PBEsol on HSE06 geometries run on a-Al2O3 on a-In3GaZn2O8, O vacancy with added H (charge +1; 0.8 Å into the amorphous In3GaZn2O8 from the interface; nearest its centre are H at 0.0 Å, Al at 1.7 Å and In at 2.0 Å) in a stack (remark: atoms' shifts narrowly missed their lab check; one small model of the interface) finished: defect-induced initial-state ΔE_B(Al 2p) for one atom at a distance of 3.4 Å from the defect center = 0.58 eV, defect-induced initial-state ΔE_B(In 3d) for one atom at a distance of 3.5 Å from the defect center = 0.21 eV, defect-induced initial-state ΔE_B(O 1s) for one atom at a distance of 3.6 Å from the defect center = 0.53 eV
PBEsol on HSE06 geometries run on a-Al2O3 on a-InGaZnO4, O vacancy with added S (charge 0; 5.3 Å into the amorphous Al2O3 from the interface; nearest its centre are S at 0.0 Å, Al at 2.2 Å and Al at 2.3 Å) in a stack (remark: atoms' shifts narrowly missed their lab check; one small model of the interface) finished: defect-induced initial-state ΔE_B(Al 2p) for one atom at a distance of 2.2 Å from the defect center = -0.01 eV, defect-induced Al 2p core-level binding energy shift (initial-state approximation, single atom at 2.3 Å from the defect centre, lower-valued of 2 groups there) = -0.20 eV, change in Al 2p binding energy on introducing the defect (initial-state model, single atom, higher in value of 2 kinds of site 2.3 Å from the defect centre) = -0.07 eV, defect-induced initial-state ΔE_B(O 1s) for one atom at a distance of 2.6 Å from the defect center = -0.25 eV, defect-induced initial-state ΔE_B(O 1s) for one atom at a distance of 2.8 Å from the defect center = 0.05 eV, defect-induced initial-state ΔE_B(Al 2p) for one atom at a distance of 2.9 Å from the defect center = 0.27 eV